First-principles data

formula & case & theory & interatomic distance of the newly created Al-O bond in the reaction product [angstrom] \\
\hline
SiO$_2$(101) surface (α-cristobalite) bearing 4.9 OH/nm² as single silanols & reaction O-H* + AlMe2(OiPr) → O-AlMe(OiPr)* + CH4 (first ligand exchange), cell cross-section 1.63 nm² parallel to the surface & r2SCAN+rVV10 & 1.73 \\